Calculated properties

2H-AlN, defect pair of a Ca-on-Al substitution and a Li-on-Al substitution, charge -2, spin 1/2, about Cs symmetry, nucleus: N with 4 Al at 1.86 to 1.92 Å, 2.81 Å from the atom with the most spin, mean of 2 alike
functional: DD-PBE0 on HSE06 geometries
isotropic ¹⁴N hyperfine coupling a: 3.05 MHz
axial ¹⁴N hyperfine coupling b (A∥ = a + 2b): 1.89 MHz
quadrupole coupling eQVzz/h of ¹⁴N: -0.31 MHz
net spin on the atom (in its Voronoi cell): 0.031 electrons